Computed values

PBEsol gives cubic nickel sulfarsenide (P213, No. 198) a density of states N(E) averaged over approximately E_F ± 0.4 eV of 0.494 states/eV per atom.

revTPSS predicts that orthorhombic Sc2Lu2CS3 (Cmmm, No. 65) has a density of states N(E) averaged over approximately E_F ± 0.4 eV of 0.297 states/eV per atom.